First-principles data

Compound	System	Functional	Remark	Result
non-crystalline HfO$_2$ with 6.7 surface OH groups per square nanometer	(cyclopentadienyl)tris(dimethylamido)hafnium adsorbed on a full inhibitor layer of octylphosphonic acid (bound by OctPO3H2 + OH* → PC8H17O3* + H* + H2O; 5.0 per nm²), less one molecule per cell,, cell footprint 1.19 nm²	transition-state theory on rev-vdW-DF2//r2SCAN+rVV10	not checked against measurements; one patch of a glass that a learned potential made; the reference layer relaxed to a lower form; with estimated vibrations	log10[k$_{des}$,mol (s⁻¹)] at 150 °C 11.8
TiN (100), bare	reaction MoCl5 → MoCl4* + Cl* at a full inhibitor layer of pentanenitrile (bound by BuCN → C5H8N* + ½ H2; 2.8 per nm²), less one molecule per cell,, cell footprint 1.78 nm²	r2SCAN+rVV10	an unconfirmed saddle; its electronic state is in doubt	Bader partial charge on the reacting Ti atom in the transition-state structure 1.92 e; Bader partial charge on the reacting Mo atom in the transition-state structure 1.37 e; Bader partial charge on the reacting Cl atom in the transition-state structure -0.67 e
clean (110) facet of W	tricarbonyl(trimethylenemethane)ruthenium adsorbed on a full inhibitor layer of aniline (bound by aniline → C6H6N* + ½ H2; 2.7 per nm²), cell footprint 1.48 nm²	optB88-vdW//r2SCAN+rVV10	not checked against measurements	energy of molecular adsorption, with negative values meaning bound -0.81 eV
amorphous SiO2 with 4.1 OH per nm²	reaction O-H* + MoCl5 → O-MoCl4* + HCl at a full inhibitor layer of (dimethylamino)dimethyl(3,3,3-trifluoropropyl)silane (bound by SiMe2(C2H4CF3)(NMe2) + H* → SiC5H10F3* + C2H7N; 2.1 per nm²), 1.45 nm² cell	r2SCAN+rVV10	not checked against measurements; an unconfirmed saddle; one patch of a glass that a learned potential made; the slab has a lower form	energy of the transition state with respect to the separated reactants 0.48 eV; reaction barrier from the adsorbed state 1.11 eV; shift of the transition-state energy by the inhibitor, inhibited less uninhibited surface, each at its best site 0.89 eV
bare Ru(0001)	tricarbonyl(trimethylenemethane)ruthenium adsorbed on a full inhibitor layer of butylamine (bound by BuNH2 → C4H10N* + ½ H2; 2.5 per nm²), less one molecule per cell,, 1.57 nm² cell	r2SCAN+rVV10	-	interatomic distance of the closest molecule–surface ruthenium–ruthenium pair 2.60 Å
clean (111) facet of Cu	reaction HfCp(NMe2)3 → C11H22HfN3* + H* (by C-H scission; HfCp(NMe2)3 = (cyclopentadienyl)tris(dimethylamido)hafnium) at a full inhibitor layer of (dimethylamino)dimethyl(octyl)silane (bound by SiMe2(nOct)(NMe2) → SiC12H28N* + ½ H2; 1.3 per nm²), cell footprint 1.48 nm²	r2SCAN+rVV10	not checked against measurements; a product has no bond to the surface, and might desorb; the inhibitors move aside, over an unknown barrier	reaction energy from the separated reactants to the adsorbed products 0.43 eV
β-Si3N4(0001) with 6.0 OH and 6.0 NH per nm², carrying the product of O-H* + Ru(dmpd)2 → O-Ru(dmpd)* + Hdmpd	reaction Ru(dmpd)* + H2 → RuH* + Hdmpd, cell footprint 1.50 nm²	ωB97M-V//r2SCAN+rVV10	not checked against measurements; the precursor's own reaction is doubtful; the slab has a lower form	reaction energy from the separated reactants to the adsorbed products -0.10 eV; energy of the separated products relative to the separated reactants 2.39 eV; overall energy change from isolated reactants to isolated products (with annealing of the surface) 1.94 eV; energy of desorption of the volatile product 2.48 eV
Si0.5Ge0.5(100)-(2×1), with one H on each dimer atom	MoF6 adsorbed, 1.22 nm² cell	r2SCAN+rVV10	not checked against measurements; an electron probably moves on adsorption; one random arrangement of the alloy	energy of molecular adsorption, with negative values meaning bound -0.61 eV